Within PBEsol, the (100) surface of samarium nickel silicide SmNi₂Si₂ [I4/mmm] (7.9 Å film) is found to have a computed E_g of 0.0 eV.
Within HSE06, neutral antisite Sc on the Y sublattice (site 2 of 2) in yttrium scandium nitride Y₃Sc₄N₇ [R-3m] (42-atom cell) is found to have a computed largest eigenvalue gap in the neighborhood of the Fermi level of 0.931 eV and a computed ε(lowest unoccupied) − ε(highest occupied) of 0.931 eV.